Computed values

monoclinic BaTiO3 (001) surface in C2/m, film 12.1 angstroms in thickness by PBEsol → calculated smallest direct gap 3.432 eV [lab value: bulk BaTiO3 (tetragonal, P4mm): smallest direct gap = 3.05 eV (single crystal, 298 K, from k^2 extrapolation, optical absorption edge)]
monoclinic Ca5ZnO6 (010) surface in C2/m, film 5.0 angstroms in thickness by r2SCAN+D3(BJ) → calculated smallest direct gap 1.515 eV
La2ZnPtO6 in R-3 by HSE06 → calculated smallest direct gap 3.526 eV
trigonal SrOs2O6 (10-11) surface in P-31m, film 3.4 angstroms in thickness by HSE06 → calculated smallest direct gap 0.538 eV
monoclinic Ba3MoO6 (010) surface in C2/m, film 6.0 angstroms in thickness by HISS → calculated smallest direct gap 4.141 eV
orthorhombic Y2SSe2 (010) surface in Immm, film 5.6 angstroms in thickness by HSE06 → calculated smallest direct gap 2.711 eV
cubic BaAgSn (001) surface in P2_13, film 7.3 angstroms in thickness by HISS → calculated smallest direct gap 0.662 eV
monoclinic Ge3SSeTe (010) surface in Cm, film 9.9 angstroms in thickness by HSEsol → calculated smallest direct gap 1.082 eV
tetragonal K2NaNbSe4 (100) surface in I-42m, film 15.9 angstroms in thickness by HSE06 (remark: doubtful: the cells may differ in a second way, such as a distortion that only some of them made, so their differences needn't come from the stated change) → calculated smallest direct gap 2.483 eV
tetragonal KGaPo2 (101) surface in I4/mcm, film 8.2 angstroms in thickness by HSE06 → calculated smallest direct gap 1.899 eV
monoclinic InGa5Te3Se3 in Cm, freestanding sheet, number of layers: 2 by HSE06+D3 → calculated smallest direct gap 2.188 eV
orthorhombic RbAuCdS2 (001) surface in Pcca, film 10.4 angstroms in thickness by HSE06 → calculated smallest direct gap 1.494 eV